With r2SCAN+rVV10, we obtain for C$_7$H$_7$BrOS (space group P2$_1$2$_1$2$_1$, #19) a principal component of the electric field gradient at the oxygen site of 16.3 ×10²¹ V/m², a η$_Q$(O) of 0.28, an O NQCC (absolute value) of 10.1 MHz, a highest pure quadrupole resonance frequency of oxygen of 2.99 MHz, a principal component of the electric field gradient at the sulfur site of -19.2 ×10²¹ V/m² and a η$_Q$(S) of 0.27.
Calculations on La$_4$MgZn$_2$ (space group R$\bar{3}$m, #166) with DFT (r2SCAN) yield a bare Drude plasma energy of 2.58 eV, a lowest bare plasma energy over all polarisations of 2.39 eV, a first (lowest) plasmon energy of 11.14 eV, a −ε′/ε″ (633 nm) of 0.16, a total solar absorptance of an opaque surface of 39 % and a visible light transmittance of a 10 nm film of 23 %.
With DFT (r2SCAN), we obtain for K$_4$Nb$_2$Si$_8$O$_{23}$ (space group P$\bar{1}$, #2) an effective mass of electrons of 23.00 m₀.
With DFT (r2SCAN), we obtain for Zr$_6$AsSe$_2$ (space group Pnnm, #58) a formation energy per atom of -1.08 eV per atom.